Calculated properties

a-SiO2/a-HfO2 (oxide layer: 75% Ce + 25% La) by r²SCAN (remark: a learned potential made the glass) => threshold shift -0.489 V, added thickness 2.97 Å
hexagonal Re(0001)/orthorhombic BaCu2Se2(001) by r2SCAN+rVV10 => shortest distance across 2.53 Å, interface dipole 0.153 eV
cubic Pt(111)/orthorhombic FeP2(010), coincidence cell 3 by r2SCAN+rVV10 => shortest distance across 2.38 Å, interface dipole 0.549 eV
orthorhombic MgB7(011)/orthorhombic Zn2PN3(100) stack by r2SCAN+rVV10 with HSE06 band edges => valence offset (film less substrate) 1.28 eV, conduction offset (film less substrate) -0.781 eV
cubic ZrIr3(111) on a trigonal GaAsO4(0001) substrate by r2SCAN+rVV10 with HSE06 band edges (remark: this method failed a lab check: a barrier's change between two metals on one substrate) => electron barrier 0.928 eV, hole barrier 4.38 eV
Cmc21 Ge2ON2(010) on Fm-3m PbSe(100) by r2SCAN+rVV10 with HSE06 band edges => valence offset (film less substrate) -2.05 eV, conduction offset (film less substrate) 2.10 eV
hexagonal ZrNi3(10-11)/hexagonal Mg(10-10) by r2SCAN+rVV10 => work of separation 3.38 J/m², shortest distance across 2.44 Å, contact potential 1.04 eV
tetragonal Sn(110)/tetragonal V3B2(100) by r2SCAN+rVV10 => work of separation 3.30 J/m², shortest distance across 2.39 Å, contact potential 0.945 eV
rhombohedral InF3(01-12)/monoclinic Sb2AsS2(20-1) stack by r2SCAN+rVV10 with HSE06 band edges => valence offset (film less substrate) -6.22 eV, conduction offset (film less substrate) -0.388 eV
P-4m2 InGaSb2(100) [zincblende (110)] on I41/amd ScVO4(100) by r2SCAN+rVV10 with HSE06 band edges => valence offset (film less substrate) 3.91 eV
tetragonal Ta3B2(100) on an orthorhombic SiB3(100) substrate by r2SCAN+rVV10 with HSE06 band edges (remark: this method failed a lab check: a barrier's change between two metals on one substrate) => electron barrier 0.574 eV, hole barrier 1.62 eV
InxGa1−xSb (x = 0.125)/AlxGa1−xSb (x = 0.125) (substrate: GaSb(001)) by HSE06 + spin-orbit coupling => electron barrier from the first layer into the second 0.156 eV, hole barrier from the first layer into the second 0.107 eV, calculated first layer's gap 0.453 eV, calculated second layer's gap 0.716 eV